Task: estimate the transition-state theory on ωB97M-V//r2SCAN+rVV10 result for the reaction O-H* + Hf(NO3)4 → O-Hf(NO3)3* + HNO3 at a full inhibitor layer of butanethiol (bound by BuSH + OH* → C4H9S* + H2O; 3.3 per nm²), less one molecule per cell, on amorphous HfO₂ film surface with an areal OH density of 6.7/nm² (1.19 nm² supercell, gas pressure 10 Pa) (remark: not checked against measurements; a higher saddle may lie on the way; an unconfirmed saddle; one patch of a glass that a learned potential made; with estimated vibrations).
Answer: Arrhenius activation energy of the reaction from the adsorbed state (250 °C) 0.46 eV, log10 of the rate constant of the reaction from the adsorbed state in s⁻¹ (250 °C) 8.7 and log10 of the reaction probability per collision (250 °C) 0.0

Q: What does transition-state theory on optB88-vdW//r2SCAN+rVV10 give for the reaction [C5H4N]* + Ru(PhEt)(Et-chd) → [C5H4N]Ru(PhEt)* + Et-chd (Ru(PhEt)(Et-chd) = (1-ethyl-1,4-cyclohexadiene)(ethylbenzene)ruthenium) at a full inhibitor layer of pyridine (bound by pyridine → C5H4N* + ½ H2; 4.7 per nm²), less one molecule per cell, on bare (111) face of copper (1.48 nm² supercell, gas pressure 10 Pa) (remark: not checked against measurements; from a constrained structure, not a true saddle; with estimated vibrations)?
A: The Arrhenius activation energy of the reaction from the adsorbed state (250 °C) is 2.74 eV, the log10 of the rate constant of the reaction from the adsorbed state in s⁻¹ (250 °C) is -10.5 and the log10 of the reaction probability per collision (250 °C) is -19.6.

Q: What does transition-state theory on optB88-vdW//r2SCAN+rVV10 give for the reaction Hf(MeCp)2Me2 → HfC7H10* + C6H7* + CH3* (in which further bonds part too; Hf(MeCp)2Me2 = dimethylbis(methylcyclopentadienyl)hafnium) on bare Ru(0001) (1.57 nm² cell, gas at 10 Pa) (remark: r2SCAN+rVV10 missed its lab check on sticking probabilities; a higher saddle may lie on the way; a lower path may exist; other bonds change too; the adsorbed molecule has a nearly broken bond; the saddle may be that of another motion)?
A: The Arrhenius activation energy of the reaction from the adsorbed state (250 °C) is 0.08 eV and the log10 of the rate constant of the reaction from the adsorbed state in s⁻¹ (250 °C) is 12.3.

Q: What does transition-state theory on r2SCAN+rVV10 give for the reaction TiI4 → TiI3* + I* at a full inhibitor layer of aniline (bound by aniline → C6H6N* + ½ H2; 4.5 per nm²), less one molecule per cell, on bare TiN(100) surface (1.78 nm² supercell, gas pressure 10 Pa) (remark: not checked against measurements; from a constrained structure, not a true saddle; the top may be a constrained point on the way into the layer; with estimated vibrations)?
A: The Arrhenius activation energy of the reaction from the adsorbed state (400 °C) is 0.68 eV, the log10 of the prefactor of the reaction from the adsorbed state in s⁻¹ (400 °C) is 12.2, the log10 of the rate constant of the reaction from the adsorbed state in s⁻¹ (400 °C) is 7.1, the log10 of the reverse rate constant in s⁻¹ (400 °C) is 3.6 and the log10 of the forward rate per site in s⁻¹, ignoring the reverse reaction (400 °C) is -2.0.

Task: estimate the transition-state theory on optB88-vdW//r2SCAN+rVV10 result for the reaction O-H* + Ru(tmm)(CO)3 → O-Ru(CO)3(tmm·H)* (Ru(tmm)(CO)3 = tricarbonyl(trimethylenemethane)ruthenium) at a full inhibitor layer of (3-aminopropyl)triethoxysilane (bound by APTES + H* → SiC7H18NO2* + C2H6O; 0.7 per nm²) on methylated amorphous SiO2 (a model of SiOCH), with 2.8 Si-CH3 and 1.4 OH per nm² (1.45 nm² cell, gas at 10 Pa) (remark: not checked against measurements; one patch of a glass that a learned potential made; the slab may have a lower form; with estimated vibrations).
Answer: Arrhenius activation energy of the reaction from the adsorbed state (250 °C) 1.50 eV, log10 of the rate constant of the reaction from the adsorbed state in s⁻¹ (250 °C) -1.3, log10 of the reverse rate constant in s⁻¹ (250 °C) 3.9 and log10 of the forward rate per site in s⁻¹, ignoring the reverse reaction (250 °C) -7.3

Task: estimate the transition-state theory on r2SCAN+rVV10 result for the reaction [C4H10O3Si]H* + HfCp(NMe2)3 → [C4H10O3Si]Hf(C5H5)(NMe2)2* + HNMe2 (HfCp(NMe2)3 = (cyclopentadienyl)tris(dimethylamido)hafnium) at a full inhibitor layer of butyltrihydroxysilane (bound by Si(nBu)(OH)3 → SiC4H11O3* + ½ H2; 5.4 per nm²), less one molecule per cell, on bare W(110) (1.48 nm² cell, gas at 10 Pa) (remark: not checked against measurements; an unconfirmed saddle; the reference layer relaxed to a lower form; with estimated vibrations).
Answer: Arrhenius activation energy of the reaction from the adsorbed state (250 °C) 1.57 eV, log10 of the prefactor of the reaction from the adsorbed state in s⁻¹ (250 °C) 8.2, log10 of the rate constant of the reaction from the adsorbed state in s⁻¹ (250 °C) -6.9 and log10 of the reaction probability per collision (250 °C) -19.9

Task: estimate the transition-state theory on ωB97M-V//r2SCAN+rVV10 result for the reaction RuH(PhEt)* + H2 → RuH(H2)* + PhEt on Si(100)-(2×1), with one H on each dimer atom, carrying the product of Ru(PhEt)(Et-chd) → Ru(PhEt)* + Et-chd (1.18 nm² cell, gas at 10 Pa) (remark: not checked against measurements; a lower path may exist; the precursor's own reaction is doubtful; the products lie above the transition state).
Answer: Arrhenius activation energy of the reaction from the adsorbed state (250 °C) 1.59 eV, log10 of the rate constant of the reaction from the adsorbed state in s⁻¹ (250 °C) -3.2 and log10 of the reaction probability per collision (250 °C) -16.5

Q: What does transition-state theory on rev-vdW-DF2//r2SCAN+rVV10 give for the reaction Ta(NMe2)5 → Ta(NMe2)4* + NMe2* (Ta(NMe2)5 = pentakis(dimethylamido)tantalum) at a full inhibitor layer of bis(dimethylamino)dimethylsilane (bound by SiMe2(NMe2)2 → SiC4H12N* + C2H6N*; 1.3 per nm²) on distorted cubic TaN(100), bare (1.54 nm² supercell, gas pressure 10 Pa) (remark: not checked against measurements; from a constrained structure, not a true saddle; its electronic state is in doubt; the ideal slab's distortion is peculiar to this cell; with estimated vibrations)?
A: The Arrhenius activation energy of the reaction from the adsorbed state (250 °C) is 1.49 eV, the log10 of the rate constant of the reaction from the adsorbed state in s⁻¹ (250 °C) is -4.1 and the log10 of the forward rate per site in s⁻¹, ignoring the reverse reaction (250 °C) is -13.5.

Q: What does transition-state theory on r2SCAN+rVV10 give for the reaction O-H* + HfCl4 → O-HfCl3* + HCl at a full inhibitor layer of acetic acid (bound by AcOH + OH* → C2H3O2* + H2O; 4.5 per nm²), less one molecule per cell, on monoclinic ZrO₂(1̄11), hydroxylated (4.5 bridging OH per nm²) (1.33 nm² supercell, gas pressure 10 Pa) (remark: not checked against measurements; with estimated vibrations)?
A: The Arrhenius activation energy of the reaction from the adsorbed state (250 °C) is 0.70 eV, the log10 of the prefactor of the reaction from the adsorbed state in s⁻¹ (250 °C) is 13.1, the log10 of the rate constant of the reaction from the adsorbed state in s⁻¹ (250 °C) is 6.3, the log10 of the reverse rate constant in s⁻¹ (250 °C) is 10.8, the Arrhenius activation energy of desorption of the gaseous product (250 °C) is 0.64 eV and the log10 of the prefactor of desorption of the gaseous product in s⁻¹ (250 °C) is 15.2.

Q: What does transition-state theory on optB88-vdW//r2SCAN+rVV10 give for the reaction F* + HfCl4 → Cl* + HfFCl3 at a full inhibitor layer of aniline (bound by aniline → aniline*; 0.9 per nm²) on amorphous Al2O3 with 7.2 F per nm² (1.11 nm² cell, gas at 10 Pa) (remark: not checked against measurements; one patch of a glass that a learned potential made; the slab has a lower form; with estimated vibrations)?
A: The Arrhenius activation energy of the reaction from the adsorbed state (250 °C) is 0.29 eV, the log10 of the rate constant of the reaction from the adsorbed state in s⁻¹ (250 °C) is 10.3 and the log10 of the reaction probability per collision (250 °C) is -0.1.